GGA-PBE run on MnSe (manganese selenide) (P6₃/mmc), +3.6% biaxial strain in the (11-20) plane, other dimensions held (remark: not the ground state) finished: magnetic moment per atom = 2.1 μB/atom
GGA-PBE run on VSnTe₄ (P3̄m1) finished: magnetic moment per atom = 0.0 μB/atom
GGA-PBE run on FeCoB₂ (Pmn2₁), -0.5% biaxial strain in the (010) plane finished: magnetic moment per atom = 0.3 μB/atom
GGA-PBE run on FeCoB (Pbcm), +1.5% uniaxial strain along [001] finished: magnetic moment per atom = 1.0 μB/atom
rev-vdW-DF2 run on WReS4 (P-6m2) finished: magnetic moment per atom = 0.1 μB/atom
GGA-PBE run on alpha-manganese dioxide, spins alternating (001) planes finished: magnetic moment per atom = 0.0 μB/atom
DFT-LDA run on CrFeCN (P3m1), -2.4% biaxial strain in the (0001) plane, other dimensions held finished: magnetic moment per atom = 0.5 μB/atom
WC run on orthorhombic yttrium chromite, -0.5% biaxial strain in the (001) plane (remark: not the ground state) finished: magnetic moment per atom = 0.6 μB/atom
GGA-PBEsol run on ZrNiGe (F4̄3m), on the lattice of TiNiGe finished: magnetic moment per atom = 0.0 μB/atom
GGA-PBE run on Pb₂NbRuO₆ (P4/mmm) finished: magnetic moment per atom = 0.1 μB/atom
PBE+U run on CsBaVF7 (Cmcm) finished: magnetic moment per atom = 0.1 μB/atom
rev-vdW-DF2 run on Fe₇Ge₄ (P6̄m2) finished: magnetic moment per atom = 1.1 μB/atom